Calculated properties

a free-standing (100) film of 2 cation layers cut from non-polar orthorhombic (Pbcn) Hf0.5Zr0.5O2, indexed on a 4.9 × 5.7 × 5.2 Å cell, Hf and Zr in alternate planes, bare | r2SCAN on r2SCAN+rVV10 geometries (remark: not checked against measurements; the film left that phase as it relaxed, and what it became depends on the search) | excess energy per surface area (mean of both faces, relative to the crystal) 1.324 J/m² | energy relative to the bulk monoclinic (P21/c) phase 1333.4 meV per cation | magnitude of the difference between its faces' vacuum levels 0.00 eV
monoclinic HfO2, hafnium-site boron, N↑ − N↓ equivalent to 2 μB at q = +1 and 1 μB at q = 0 | hybrid DFT (HSE06) (remark: it has rearranged away from the named sites; the same atoms are lower as another defect; such values missed their lab check) | effective phonon energy (charge +1, along the +1/0 configuration coordinate) 25 meV | relaxation energy (charge 0, from the geometry of charge +1) 1.32 eV | Huang Rhys factor (charge 0, from the geometry of charge +1) 39 | effective phonon energy (charge 0, along the +1/0 configuration coordinate) 29 meV | emission width at 0 K (electron capture at charge +1) 0.54 eV
the gas-phase ion-pair formation e⁻ + GeF4(py) → GeF3(py)⁺ + F⁻ + e⁻, py: pyridine | ωB97M-V//ωB97X-D3(BJ) (remark: not checked against measurements) | thermochemical threshold energy at 0 K 8.09 eV
a-InGaZnO4 cooled at a rate of 3 × 10¹² K/s, O atom (bonded to 2 Ga and 1 Zn; 2.84 Å from the defect) at an O vacancy holding one H (charge -1; as H on metal; the missing O was bonded to 1 In, 1 Ga and 2 Zn; nearest metals Ga at 1.7 Å, Zn at 1.9 Å, In at 2.4 Å, Zn at 2.5 Å and Ga at 3.5 Å) | HSE06 on r2SCAN geometries (remark: such values missed their lab check; a learned potential made the glass; it may ionize in a larger cell; metals trap two of the electrons, and in HSE06 such forms are almost never as stable as charge +1) | quadrupole coupling C_Q of ¹⁷O 4.92 MHz
hexafluorobutadiene adsorbed on amorphous Si3N4 with 4.3 NH2 and 4.3 NH per nm², molecular adsorption, coverage 0.86 nm⁻² | r2SCAN+rVV10 (remark: one small patch, and a learned potential made the glass; the surface is metastable, as it has a lower form; at best metastable, as a reacted form is lower in r2SCAN+rVV10) | net Bader charge on the adsorbate -0.05 e | vacuum level shift on adsorption 0.02 eV
gaseous InCl(NH3), name: amminechloroindium | B2GP-PLYP-D3(BJ)//ωB97X-D3(BJ) (remark: not checked against measurements) | vertical ionization energy 8.67 eV | adiabatic ionization energy 8.19 eV | adiabatic electron affinity (the anion is in loosely held pieces) 0.16 eV | anion vertical detachment energy (the anion is in loosely held pieces) 0.62 eV
reaction Co(tmeda)Cl* → Co(tmeda)* + Cl* on Co/Si-terminated CoSi(100), tmeda: tetramethylethylenediamine | harmonic transition-state theory on r2SCAN+rVV10//rev-vdW-DF2 (remark: the same calculation in rev-vdW-DF2 missed its lab check on barriers; the slab's lower magnetic state isn't used) | log10 of the forward rate constant in s⁻¹ (200 °C) 8.6 | log10 of the forward rate constant in s⁻¹ (300 °C) 9.6 | log10 of the forward rate constant in s⁻¹ (400 °C) 10.1 | log10 of the backward rate constant in s⁻¹ (300 °C, per site at unit coverages) 13.0
Si2H6 coadsorbed with acac on Rh(111) (acac preadsorbed at 1.9 nm⁻²), 1.57 nm² cell, acac: acetylacetonate | optB88-vdW//rev-vdW-DF2 (remark: the same calculation in rev-vdW-DF2 missed its lab check on clean surfaces; an adsorbed state may be short-lived; only a state on top of the layer, and a chemisorbed one may have been missed; it may split as it lands) | adsorption energy (negative if bound) -0.38 eV
elementary step SiH2SiH2_ad → 2 SiH2_ad on Si-terminated Mo3Si(110) | optB88-vdW//rev-vdW-DF2 (remark: the same calculation in rev-vdW-DF2 missed its lab check; a lower path, on which other bonds change too, may exist) | activation barrier from the adsorbed reactant 0.63 eV
(10-10) face of GaN with no adsorbed species, recoil ejection of N from the surface, kick 50° from the outward normal at a random open azimuth to the N atom, which has 3 N-Ga bonds to the surface and is outermost, 0.99 nm² cell at 0 K, one trajectory after a recoil of 8.592 eV | r2SCAN molecular dynamics | rise of the N (at 7.93 fs) 0.54 Å | rise of the N (at 15.35 fs) 1.02 Å | rise of the N (at 25.76 fs) 1.56 Å | rise of the N (at 36.53 fs) 2.01 Å | rise of the N (at 52 fs) 2.55 Å | rise of the N (at 69.11 fs) 3.01 Å
TiO2 in the rutile structure with Sn occupying 5 of the Ti sites in 8 formula units, one special quasirandom structure, stress-free, Imm2 symmetry, parent rutile axes with a ≤ b | DFT (LDA) (remark: the same calculation in PBEsol on the r2SCAN+rVV10 structure missed its lab check) | optical permittivity along a 5.16 | optical permittivity along b 5.16 | optical permittivity along c 5.96
CH2CHCCH adsorbed on Mo(110) | detailed balance with unit sticking on optB88-vdW//rev-vdW-DF2 (remark: the same calculation in rev-vdW-DF2 missed its lab check on binding energies) | log10 of the desorption rate constant in s⁻¹ (200 °C) -30.2 | log10 of the desorption rate constant in s⁻¹ (300 °C) -21.5 | log10 of the desorption rate constant in s⁻¹ (400 °C) -15.5
single gas-phase pair of neutral Ge and Hf atoms, lowest state found, E(AB) − E(A) − E(B) | scalar-relativistic r2SCAN (remark: not checked against measurements) | interaction energy (0.8 Å apart) 459.7 eV | interaction energy (0.9 Å apart) 279.0 eV
C (Fd-3m, cubic), germanium-nitrogen pair (Ge_C–N_C), charge -1, atom: C with 3 C at 1.51 to 1.52 Å and 1 Ge at 1.84 Å, 1.8 Å from the defect | r2SCAN ΔSCF (remark: such values missed their lab check) | core-level C 1s binding-energy shift (relative to the perfect crystal) -2.07 eV | initial-state part of the C 1s shift (relative to the perfect crystal) -1.98 eV | final-state (screening) part of the C 1s shift (relative to the perfect crystal) -0.09 eV
HF/GaAs(110) (2.2 molecules nm⁻² adsorbed on the clean surface), in-plane supercell area: 1.35 nm2 | r2SCAN+rVV10 | mean Bader charge before the modification (surface Ga bonded to 1 F of the added atoms) 0.68 e | mean Bader charge after the modification (surface Ga bonded to 1 F of the added atoms) 1.15 e | mean length of the intact back bonds to As before the modification (surface Ga bonded to 1 F of the added atoms) 2.416 Å | mean length of the intact back bonds to As after the modification (surface Ga bonded to 1 F of the added atoms) 2.456 Å
Sc/Ta co-substituted Pca2₁ Hf0.5Zr0.5O2 (Sc on 6.25% of cation sites, Ta on 6.25% of cation sites), fully relaxed, single Hf14Zr14Sc2Ta2O64 SQS | r2SCAN+rVV10 | mean Bader charge of Sc 2.13 e | mean Bader charge of Hf 2.73 e | mean Bader charge of Zr 2.69 e | mean Bader charge of Ta 3.04 e | mean Bader charge of O -1.35 e